First-principles data

| formula | symmetry | case | method | remark | emission width at 300 K (hole capture at charge -1) [eV] |
|---|---|---|---|---|---|
| ordered Mg$_{0.25}$Zn$_{0.75}$Se | #215 | Ni on the Zn site, atomically ordered alloy | hybrid DFT (HSE06) | this method missed its lab check on levels | 0.28 |